First-principles data

orthorhombic Pca2_1 ZrO2:Sc (6.25% of cation sites) with compensating vacancies on 1.56% and additional uncompensated vacancies on 1.56% of the O sites, stress-free, one quasi-random Zr30Sc2O62 cell, single domain, axis 1 the long one and 3 along the polarization as counted from fluorite | HSE06 hybrid DFT (remark: not checked against measurements) | piezoelectric stress constant e33 -1.29 C m⁻² | piezoelectric stress constant e31 -1.51 C m⁻² | piezoelectric stress constant e32 -1.47 C m⁻² | piezoelectric stress constant e15 -0.22 C m⁻² | piezoelectric stress constant e24 0.67 C m⁻²
Ir(111) under a methylated silica monolayer that faces it with 4 hydroxyl groups per Si8O12 cell, a model of a low-k dielectric | RPA (remark: not checked against measurements; an idealized interface; sensitive to the k-points) | work of adhesion (W_adh) 0.188 J/m²
hydroxyl-covered (0001) face of alpha-Al2O3 with 15.3 bridged OH groups/nm², band of the bend of OH bonded to two Al and Hf (mixed with the rock of CH3 bonded to O; the highest in wavenumber of 3 such; one mode per cell) at the reacting site after the step O-H* + Hf(MeCp)2Me(OMe) → O-Hf(MeCp)2(OMe)* + CH4, 1.4 nm² cell | r²SCAN+rVV10 (remark: not checked against measurements; the product may have lower forms) | infrared intensity per cell for polarization perpendicular to the surface 7.8 km/mol
reaction NiCp(NO)* → Ni(NO)* + (Cp)* on Ni-terminated δ-Ni2Si(100) (axes b < a < c) | RPBE//rev-vdW-DF2 | reaction barrier measured from the adsorbed reactant 1.00 eV | TS energy vs. gas-phase reactant -0.34 eV